First-principles data

B3LYP-D4/C-PCM gives the third transition state in the aqueous cleavage of the Ge-N bond of GeF3-NH2 (a cluster model of the oxidised surface of a nitride of Ge) by OH⁻ (3 further explicit waters, etchant at 1 mol/L, associative path; at this point: 2 H transfers) a Ge–N(leaving group) distance of 1.937 Å and a magnitude of the imaginary frequency ν‡ of 1041 1/cm.